Calculated properties

With TM, we obtain for the (112̄0) surface of trigonal RaCd₂As₂ [P3̄m1] (9.1 Å thick layer) an EA of 3.27 eV.

Calculations on Cr15Sb [Immm] (close pair) with HSE06 hybrid DFT (remark: doubtful: it includes the strain energy of another functional's geometry) yield a pair interaction energy E_int (negative values indicate attraction) of 0.600 eV.

With rMS-RPBEl, we obtain for the point defect Pt_Ga in D019 Fe₃Ga [P6₃/mmc] (1 in every 6 substituted) a density of electronic states g(E) within roughly 0.4 eV on either side of the Fermi level of 0.801 states/eV per atom, a spin polarization near the Fermi level of -23.15 %, a total spin moment per cell of 41.64 μB and a largest local spin magnetic moment μ_spin of 2.362 μB.

With r2SCAN meta-GGA, we obtain for the (001) surface of tetragonal Cu₄MnSe₄ [I4̄2m] (22.2 Å thick layer) a surface energy σ of 0.65 J m-2.

With GGA-PBEsol, we obtain for the point defect V_Ca× in monoclinic Ba₂CaAg₂S₄ [C2/m] (periodic cell with 36 atoms) a mean outward relaxation of the nearest neighbours around the defect of 0.164 Å and a greatest distance moved by any host atom of 0.455 Å.

Calculations on the point defect Mo_Mn× in cubic MoMn₂Al [Fm3̄m] (periodic cell with 32 atoms) with r2SCAN meta-GGA (remark: doubtful) yield a density of electronic states g(E) within roughly 0.4 eV on either side of the Fermi level of 0.504 states/eV per atom, a spin polarization near the Fermi level of 1.86 %, a total spin moment per cell of 40.68 μB and a largest local spin magnetic moment μ_spin of 3.500 μB.

With HSE12, we obtain for the (110) surface of cubic RaPo [Fm3̄m] (12.9 Å thick layer) a computed energy gap of 1.68 eV.

Calculations on the (101) surface of tetragonal Sc₅MnCu₄ [P4/mmm] (12.5 Å thick layer) with HISS yield a net magnetic moment μ of 0.28 μ_B/atom.

With mBEEF, we obtain for rhombohedral CaMnF₆ [R3̄] a largest local spin magnetic moment μ_spin of 2.762 μB.

With HSE06 hybrid DFT, we obtain for the (112̄0) surface of rhombohedral Sr₂SbBr [R3̄m] (7.1 Å thick layer) a VBM depth below vacuum of 3.76 eV.

Calculations on the (11-20) surface of Sr2PtAl [R3m] (8.7 Å film) with r2SCAN meta-GGA yield a surface energy σ of 0.66 J m-2.

With r2SCAN meta-GGA, we obtain for the point defect Mg_Tl in orthorhombic TlGeI₃ [Pnma] (1 in every 8 substituted) a substitutional energy of 0.57 eV.